Calculated properties

| Compound | System | Theory | Remark | E$_B$(Al 2p3/2) (adsorbate-free surface E$_{vac}$ = 0, calibrated to one experimental line) [eV] |
|---|---|---|---|---|
| Al$_2$O$_3$(0001) (α phase, clean surface) | surface Al atom (bonded to 3 O, and to N of the adsorbate; 0.3 Å above the adsorbate-free surface's top heavy atom; one of 3 alike) beside intact adsorbed Zr(NEtMe)4, surface coverage 0.73 nm⁻² | HSE06 ΔSCF on r²SCAN+rVV10 geometries | its lab check passed, but had no case like this; its calibration, in a metal, may not carry over | 77.93 |